Computed values

PbCo3C4O12 in No. 155
functional: r2SCAN+U shifted to the HSE06 gap
refractive index at 589 nm (across c): 1.94
refractive index at 589 nm (along c): 1.72

ThLiCsF6 in No. 149
functional: r2SCAN shifted to the HSE06 gap
refractive index at 589 nm (across c): 1.44
refractive index at 589 nm (along c): 1.42

PbHg2O4 in C2/m
functional: r2SCAN shifted to the HSE06 gap
refractive index at 589 nm (along b): 2.46
refractive index at 589 nm (nearly perpendicular to the ab plane): 2.55
refractive index at 589 nm (at 9° from a): 2.77

NiFr2Po2 in No. 71
functional: r2SCAN+rVV10 shifted to the HSE06 gap
refractive index at 589 nm (along a): 6.09
refractive index at 589 nm (along b): 3.62
refractive index at 589 nm (along c): 2.39